Computed values

Within HSE, Mg3Mn5O4(BO3)4 (P1) is found to have a theoretical Eg (direct) of 1.95 eV.
Within r²SCAN, AsN3Th3 (R-3) is found to have an enthalpy of formation of -1.82 eV per atom.
NTiV (P4/nmm) was studied in GGA-PBEsol, where its ω_log equals 34.4 meV and its λ⟨ω²⟩ equals 501 meV².
PbS2 (lead(IV) sulfide) (P63mc) was studied in optB88-vdW, where its net magnetization equals 0.00 μB per atom.
CdIn3Li4 (P-4m2) was studied in r²SCAN+rVV10, where its ρ equals 5.29 g/cm^3, its ΔE vs. competing phases equals -13 meV/atom, its cohesive energy (E_coh) equals 2.33 eV per atom and its total density of states (TDOS) at EF equals 0.18 per eV per atom.
Within AMSET without the carriers' screening of phonons (r²SCAN's bands fitted to HSE06's, with spin-orbit coupling), Y3AlO6 (Cmc21) is found to have an AMSET-calculated electron mobility μe at 900 K of 2 cm²/(V s), a peak n-type thermoelectric power factor S²σ at 900 K from AMSET of 1.2 μW/(cm K²), a Seebeck coefficient calculated with AMSET at 900 K and an electron concentration of 10¹⁹ cm⁻³ of -407 μV/K, a maximum n-type thermoelectric figure of merit at 900 K for an assumed κL of 0.10, an AMSET electron mobility along the second-best axis at 900 K of 1 cm²/(V s) and an inverse electron lifetime due to polar phonons in the impurity-free crystal at 900 K of 746.5 per ps.
Within r²SCAN, GeTeZr2 (P63/mmc) is found to have an enthalpy of formation of -0.78 eV per atom.
Within HSE, F6HfMg (Fm-3m) is found to have a theoretical band gap Eg of 9.73 eV.
Within rev-vdW-DF2, Al2Se2Te (I41md) is found to have a net magnetization of 0.00 μB per atom.
A (111) slab of C8F4N2 (P212121) was studied in r²SCAN+rVV10, where its surface energy σ equals 0.17 J/m².
InAs (indium arsenide) was studied in r²SCAN+rVV10, where its theoretical Eg (direct) equals 0.13 eV. As measured, InAs (F-43m) has a band gap of 0.35 eV (zincblende, 300 K).
A (10-13) slab of Si2Te3 (silicon telluride) (P-31m) was studied in r²SCAN+rVV10, where its surface energy σ equals 0.26 J/m².